Formula, Symmetry, Case, Theory, Energy of formation [eV]
6H-Ir2YBa3O9, -, "neutral Ba vacancy (V_Ba), 2b position, fractional coordinates (0, 0, 0.25), barium-rich conditions", r2SCAN, 6.75
tritellurium dichloride (Te3Cl2), "P21/c, monoclinic", "neutral Te vacancy (V_Te), Wyckoff 4e, x = 0.01, y = 0.25, z = 0.41, tellurium-rich growth conditions", r²SCAN+rVV10, 1.16
FeB-type HfSi, Pnma, "neutral Hf vacancy, Hf-rich", r2SCAN, 3.65
L12 ScPd3, Pm-3m, "neutral Pd vacancy, Pd-rich", r2SCAN, 1.78
perovskite UKO3, -, "neutral K vacancy (V_K), K-rich growth conditions", r²SCAN+U, 3.25
NiTa2Se7, "C2/m, monoclinic", "neutral Ta vacancy (V_Ta), Ta-rich chemical potentials, position 4i, (x, y, z) = (0.27, 0, 0.91)", r²SCAN+rVV10, 4.49
NbCrF6, "I4/mmm, tetragonal", "neutral Cr vacancy (V_Cr), Cr-rich growth conditions", r²SCAN+U, 1.15
ZnCa2AsP, "Cmc21, orthorhombic", "neutral Zn vacancy (V_Zn), Zn-rich growth conditions", r2SCAN, 2.16